First-principles data

- GdFe2Co4Si2 (space group P4/mmm): DFT (r2SCAN) formation enthalpy -0.44 eV atom⁻¹
- AgCu(SeO₃)₂ (space group P2₁/c): DFT (r2SCAN) formation enthalpy -0.67 eV atom⁻¹
- Gd₂ZnSi₃ (space group P6₃/mmc): DFT (r2SCAN) formation enthalpy -0.69 eV atom⁻¹
- RbLi₃Br₄ (space group Cmc2₁): r2SCAN+rVV10 formation enthalpy -1.74 eV atom⁻¹